| Formula | Symmetry | Case | Theory | Remark | Result | lab value |
|---|---|---|---|---|---|---|
| ordered Mg₀.₄Cd₀.₄Hg₀.₂Te | No. 160 | at 4.5 GPa | HSE06 | - | lowest optical phonon at the zone centre (negative if imaginary) 16.24 cm⁻¹ | - |
| zinc blende aluminum arsenide | No. 216 | +2% biaxial strain in the (111) plane | PBEsol+D4 | - | lowest optical phonon at the zone centre (negative if imaginary) 345.5 cm⁻¹; mean electronic relative permittivity 9.624; long-wavelength refractive index (mean over directions) 3.102; birefringence (extraordinary less ordinary index) -0.042 | unstrained AlAs (F-43m): electronic permittivity = 8.16 (300 K), refractive index = 3.1 (at 676.6 nm) |
| Mo₂IrRh | No. 25 | - | PET-OMat-S (machine-learned potential) | - | lowest optical phonon at the zone centre (negative if imaginary) 106.3 cm⁻¹ | - |
| CV₂ | No. 164 | +3.6% shear strain between [0001] and [1-100] | LDA | - | lowest optical phonon at the zone centre (negative if imaginary) 218.2 cm⁻¹ | - |
| delafossite LaCuO₂ | - | +3% uniaxial strain along [11-20] | MACE-MPA-0 (machine-learned potential) | - | lowest optical phonon at the zone centre (negative if imaginary) 106.5 cm⁻¹ | - |
| baddeleyite-type titanium dioxide | No. 14 | - | PET-MAD-S 1.6 (machine-learned potential) | - | lowest optical phonon at the zone centre (negative if imaginary) 117.4 cm⁻¹ | - |
| SrZnCu₂As₂ | No. 164 | - | HSE06 | - | lowest optical phonon at the zone centre (negative if imaginary) 43.99 cm⁻¹ | - |
| NbVMo₂ | No. 44 | - | PBEsol | - | lowest optical phonon at the zone centre (negative if imaginary) 194.9 cm⁻¹; electron-phonon coupling constant λ 0.305; electrons' mean free path at 300 K 11.80 nm | - |
| Mn₂Sn | No. 139 | - | HSE06 | doubtful: it relaxed to a cell whose proportions differ from the given one's by over 8% | lowest optical phonon at the zone centre (negative if imaginary) 121.3 cm⁻¹ | - |
| Ir5Pt3 | P4/mmm | - | r2SCAN | - | lowest optical phonon at the zone centre (negative if imaginary) 49.25 cm⁻¹ | - |
| RbK2InCl4 | P2/m | - | HSE06 | - | lowest optical phonon at the zone centre (negative if imaginary) 25.10 cm⁻¹ | - |
| C₂BrNO | No. 2 | at 4.5 GPa | rVV10 | - | lowest optical phonon at the zone centre (negative if imaginary) 56.73 cm⁻¹ | - |
| ordered Cd₀.₇₅Zn₀.₂₅Te₀.₇₅S₀.₂₅ | No. 25 | -1% uniaxial strain along [001] | PBEsol | - | lowest optical phonon at the zone centre (negative if imaginary) 29.74 cm⁻¹ | - |
| ordered CdSe₀.₆Te₀.₄ | No. 44 | -0.8% biaxial strain in the (010) plane | bond-order (force field) | - | lowest optical phonon at the zone centre (negative if imaginary) 44.26 cm⁻¹ | - |
| Si₂Ge₃C | No. 44 | at 20 GPa | LDA | - | lowest optical phonon at the zone centre (negative if imaginary) 63.68 cm⁻¹ | - |
| ordered Sr₂.₅Ca₀.₅MgAg₂ | No. 139 | - | r2SCAN | - | lowest optical phonon at the zone centre (negative if imaginary) 38.24 cm⁻¹ | - |
| ScInN2 | Pmmn | - | PET-OMAD-S (machine-learned potential) | - | lowest optical phonon at the zone centre (negative if imaginary) 115.1 cm⁻¹; mean lattice thermal conductivity at 300 K 10.15 W/(m K); mean lattice thermal conductivity at 300 K with a single isotope of each element 10.16 W/(m K) | - |
| LaGeNO₂ | No. 74 | - | PBEsol | - | lowest optical phonon at the zone centre (negative if imaginary) 85.51 cm⁻¹ | - |
| indium tantalate | No. 12 | - | r2SCAN | - | lowest optical phonon at the zone centre (negative if imaginary) 69.00 cm⁻¹; mean electronic relative permittivity 3.921; long-wavelength refractive index (mean over directions) 1.980 | - |
| ScAu₂Si₂ | No. 139 | - | optPBE-vdW | - | lowest optical phonon at the zone centre (negative if imaginary) 22.70 cm⁻¹ | - |
| SrNiZnGa | No. 160 | on the lattice of SrAgZnGa | MACE-MPA-0 (machine-learned potential) | - | lowest optical phonon at the zone centre (negative if imaginary) 51.33 cm⁻¹ | - |
| ScInSe₂ | No. 194 | -2% biaxial strain in the (0001) plane | r2SCAN | - | lowest optical phonon at the zone centre (negative if imaginary) 35.74 cm⁻¹ | - |
| Cu₂AlBS₄ | No. 82 | -0.8% biaxial strain in the (001) plane | HSE06 | - | lowest optical phonon at the zone centre (negative if imaginary) 87.74 cm⁻¹ | - |
| Ti₃NbC₄ | No. 166 | - | SevenNet-0 (machine-learned potential) | - | lowest optical phonon at the zone centre (negative if imaginary) 108.2 cm⁻¹ | - |
| ScHfCuZn | No. 99 | - | PBEsol | - | lowest optical phonon at the zone centre (negative if imaginary) 114.0 cm⁻¹ | - |
| InAl4N5 | R-3m | at 4 GPa | PBEsol | - | lowest optical phonon at the zone centre (negative if imaginary) 122.2 cm⁻¹; mean lattice thermal conductivity at 300 K 22.07 W/(m K); lattice thermal conductivity across the c axis at 300 K 26.30 W/(m K); lattice thermal conductivity along the c axis at 300 K 13.61 W/(m K); mean lattice thermal conductivity at 300 K with a single isotope of each element 22.10 W/(m K) | - |
| ordered LaRuGe₀.₅Si₀.₅ | No. 99 | at 4 GPa | HSE06 | - | lowest optical phonon at the zone centre (negative if imaginary) 104.3 cm⁻¹ | - |
| Ag₅In | No. 187 | - | PBEsol | - | lowest optical phonon at the zone centre (negative if imaginary) 37.71 cm⁻¹; resistivity from phonons at 300 K (in the basal plane) 4.359 μΩ cm; resistivity from phonons at 300 K (along c) 4.575 μΩ cm; electron-phonon coupling constant λ 0.221; electrons' mean free path at 300 K 25.53 nm | - |
| AgCuZnPbTe₄ | No. 82 | - | PBEsol | metallic, and in good metals electrons carry most of the heat; the lattice part leaves out scattering by electrons, so may be too high | lowest optical phonon at the zone centre (negative if imaginary) 36.67 cm⁻¹; mean lattice thermal conductivity at 300 K 3.345 W/(m K); lattice thermal conductivity across the c axis at 300 K 3.499 W/(m K); lattice thermal conductivity along the c axis at 300 K 3.036 W/(m K); mean lattice thermal conductivity at 300 K with a single isotope of each element 3.367 W/(m K) | - |
| IrRhPt4Al6 | I4/mmm | - | r2SCAN | - | lowest optical phonon at the zone centre (negative if imaginary) 37.23 cm⁻¹ | - |
| In₅NP₄ | No. 160 | -1.5% uniaxial strain along [0001] | SevenNet-0 (machine-learned potential) | - | lowest optical phonon at the zone centre (negative if imaginary) 36.66 cm⁻¹ | - |
| SnSi₆C | No. 156 | at 5 GPa | GFN1-xTB (tight binding) | - | lowest optical phonon at the zone centre (negative if imaginary) -60.33 cm⁻¹ | - |